Simulation summary

We ran DD-RSH-CAM on S on Mo's site in Mo2Se3S in P3m1 (site 1a at 0 0 0) (remark: further charges may be stable) and found that its ε(0/-1) − Ev is 0.72 eV and its Ec − ε(0/-1) is 0.51 eV.

We ran r²SCAN with HSE06 band edges on oxygen on the fluorine site in SrVO2(SeO3)F in Pbca and found that its ε(+1/-1) − Ev is 1.90 eV and its Ec − ε(+1/-1) is 2.58 eV.

We ran HSE on an oxygen–yttrium divacancy in bixbyite yttrium(III) oxide (remark: at or just beyond a band edge in HSE06) and found that its ε(-3/-4) − Ev is 5.91 eV and its Ec − ε(-3/-4) is -0.25 eV.

We ran r²SCAN with HSE06 band edges on an oxygen monovacancy in orthorhombic scandium tungstate (8d site (0.24, 0.32, 0.49)) and found that its ε(+2/+1) − Ev is 3.56 eV, its Ec − ε(+2/+1) is 2.19 eV, its ε(+1/0) − Ev is 3.68 eV and its Ec − ε(+1/0) is 2.07 eV.

We ran PBE0 on a boron monovacancy in hexagonal boron nitride (remark: v_B can rearrange into a lower defect) and found that its ε(0/-1) − Ev is 1.99 eV and its ε(-1/-2) − Ev is 4.26 eV.

We ran r²SCAN on Y on Hf's site next to interstitial Li in monoclinic HfO2 in P21/c (remark: some electrons of Y_Hf–Li_i(-2) may be the host's own) and found that its ε(0/-2) − Ev is 4.79 eV.

When a defect pair of aluminum on the gallium site and magnesium on the gallium site in monoclinic gallia is calculated with HSE, the ε(+1/0) − Ev is 0.50 eV, the Ec − ε(+1/0) is 3.68 eV, the ε(0/-1) − Ev is 0.83 eV and the Ec − ε(0/-1) is 3.36 eV.

We ran r²SCAN on Zn on Cu's site in Cu2O in Pn-3m and found that its ε(+1/0) − Ev is 0.50 eV and its ε(0/-1) − Ev is 0.98 eV.

When a tin monovacancy in La3CuSnSe7 in P63 is calculated with HSE, the ε(-2/-4) − Ev is 1.51 eV and the Ec − ε(-2/-4) is 0.67 eV.

We ran DD-RSH-CAM on tellurium on the zinc site in defect chalcopyrite zinc aluminum telluride and found that its ε(+2/+1) − Ev is 0.25 eV, its Ec − ε(+2/+1) is 2.45 eV, its ε(+1/0) − Ev is 0.69 eV, its Ec − ε(+1/0) is 2.01 eV, its ε(0/-1) − Ev is 1.66 eV and its Ec − ε(0/-1) is 1.04 eV.

When In on S's site in Sc3InS6 in R3 (site 9b at 0.01 0.31 0.1) is calculated with DD-RSH-CAM (remark: further charges may be stable), the ε(+3/+2) − Ev is 1.78 eV, the Ec − ε(+3/+2) is 0.95 eV, the ε(+2/+1) − Ev is 1.84 eV, the Ec − ε(+2/+1) is 0.89 eV, the ε(+1/0) − Ev is 2.71 eV and the Ec − ε(+1/0) is 0.03 eV.

We ran DD-RSH-CAM on chlorine on the selenium site in PtGeSe in Pca21 (remark: further charges may be stable) and found that its ε(+1/0) − Ev is 0.65 eV and its Ec − ε(+1/0) is 0.00 eV.